Formula	Case	Theory	Remark	E_diss at 0 K [eV]
loss of CO⁺ from gaseous Mn(SiH3)(CO)5⁺ to leave neutral Mn(SiH3)(CO)4	-	ωB97M-V//ωB97X-D3(BJ)	not checked against measurements; the double hybrid and the other functionals disagree	7.61
gas-phase dissociation BMe2(hfac)⁻ → BMe(hfac)⁻ + CH3	hfac: hexafluoroacetylacetonato	ωB97M-V//ωB97X-D3(BJ)	not checked against measurements	2.17
the gas-phase dissociation Ti(CH2Ph)Cl3⁻ → TiCl3 + CH2Ph⁻	-	ωB97M-V//ωB97X-D3(BJ)	not checked against measurements	3.44
dissociation of SbH2(NiPr2)⁺ into SbH2⁺ and NiPr2 in the gas phase	-	ωB97M-V//ωB97X-D3(BJ)	not checked against measurements; the ion is at best metastable	3.38
the gas-phase dissociation WCl5(OSiMe3)⁺ → WCl5 + OSiMe3⁺ (rearranged)	-	ωB97M-V//ωB97X-D3(BJ)	not checked against measurements; the ion is at best metastable	-0.12
gas-phase dissociation SeCl(NHtBu)⁺ → SeCl + NHtBu⁺ (rearranged)	-	ωB97M-V//ωB97X-D3(BJ)	not checked against measurements; the ion is at best metastable	-0.67
gas-phase dissociation SiF3(iPr-amd)⁺ → SiF2(iPr-amd) + F⁺	iPr-amd: N,N'-diisopropylacetamidinato	ωB97M-V//ωB97X-D3(BJ)	not checked against measurements	16.17
gas-phase dissociation Ti(tBu)(OMe)3⁺ → Ti(OMe)3⁺ + tBu	-	ωB97M-V//ωB97X-D3(BJ)	not checked against measurements	1.64
gas-phase dissociation W(CO)4(NCMe)⁻ → W(CO)3(NCMe)⁻ (rearranged) + CO	NCMe: acetonitrile	ωB97M-V//ωB97X-D3(BJ)	not checked against measurements; the ion may have a lower form	1.12
the gas-phase dissociation Mg(OH)(dmap)⁻ → Mg(OH)⁻ + dmap	dmap: 1-dimethylamino-2-propoxo	ωB97M-V//ωB97X-D3(BJ)	not checked against measurements; the ion is at best metastable; a dipole-bound anion wouldn't show in this basis	3.48
gas-phase dissociation Ti(GeH3)(NMe2)3⁺ → Ti(GeH3)(NMe2)2 + NMe2⁺ (rearranged)	-	ωB97M-V//ωB97X-D3(BJ)	not checked against measurements	1.87
the gas-phase dissociation YCl2(NiPr2)⁺ → YCl2 + NiPr2⁺ (rearranged)	-	ωB97M-V//ωB97X-D3(BJ)	not checked against measurements	1.05
gas-phase dissociation NbPhCl4⁺ → NbCl4 + Ph⁺	-	ωB97M-V//ωB97X-D3(BJ)	not checked against measurements	1.40
gas-phase dissociation Si(allyl)(OMe)3⁺ → Si(OMe)3 + allyl⁺	-	ωB97M-V//ωB97X-D3(BJ)	not checked against measurements	3.27
the gas-phase dissociation SiCpH2⁻ → SiCpH + H⁻	-	ωB97M-V//ωB97X-D3(BJ)	not checked against measurements	2.95
the gas-phase dissociation GeCl3(hfac)⁻ → GeCl3 + hfac⁻	hfac: hexafluoroacetylacetonato	ωB97M-V//ωB97X-D3(BJ)	not checked against measurements	1.76